Calculations on Ge incorporated on the Zr sublattice in orthorhombic ZrTaN3 in Pnma with the study of a defect (r2SCAN, against HSE06's band edges) yield a defect formation energy E_f (EF at midgap, most favorable chemical potentials) of 3.17 eV and a defect formation energy at mid-gap on the lowest-energy site under the most favorable growth conditions of 3.17 eV.

Calculations on Hg on Bi's site in Y3BiO6 in R-3 with the study of a defect (r2SCAN, against HSE06's band edges) yield a defect formation energy E_f (EF at midgap, most favorable chemical potentials) of -0.64 eV.